crystal	case	method	remark	minimum bond distance r_min(C–C) [Å]	largest bond length d(C–C) [Å]	height h above the top non-H atom of the adsorbate-free slab [Å]
TMS-functionalized α-cristobalite SiO₂(101) with 2.4 O-TMS and 2.4 OH per nm²	C atom (in C5H10O2; bonded to 4 C) of reacted tBuCOOH (turned into C6H13O2 (with CH3 from the slab, on Si)), coverage = 0.61/nm2	r2SCAN+rVV10	one of several forms of this termination; other products may be lower	1.53	1.56	1.2